| compound | space group | method | net spin moment [Bohr magnetons per atom] |
|---|---|---|---|
| SrSn2Br2F4 | I4/mmm | r²SCAN+rVV10 | 0.00 |
| YCd3 | Pm-3m | PBE | 0.00 |
| BeHfB | No. 47 | r²SCAN+rVV10 | 0.00 |
| LuBN2 | R-3m | PBE | 0.00 |